Simulation summary

## trigonal Cu2 Mg1 S2 (space group P-3m1, #164)
DFT (r2SCAN) results
average volume per atom: 15.5 Å³/atom

## tetragonal Au3 Ca1 Ge1 (space group P4/nmm, #129)
DFT (r2SCAN) results
formation energy from the elements: -0.49 eV/atom

## trigonal Cl1 Li5 S2 (space group P3m1, #156)
DFT (r2SCAN) results
net spin moment: 0.00 μ_B/atom

## triclinic silver ditungstate (Ag2W2O7) (space group P-1, #2)
hybrid DFT (HSE06) results
computed minimum direct band gap: 3.73 eV